Simulation summary

DFT-LDA gives USn (R-3m) (+2.4% uniaxial strain along [0001], other dimensions held) a magnetic moment of 0.9 μ_B/atom.